Simulation summary

According to r2SCAN, the B_N defect in orthorhombic Ta2CN in Cmc21 (1-in-8 replacement) has a near-Fermi-level density of states (DOS, window half-width ≈ 0.4 eV) of 0.568 states/eV per atom. According to r2SCAN, the Fe_Si defect in L12 trinickel silicide (1-in-8 replacement) has a substitution energy of 1.65 eV.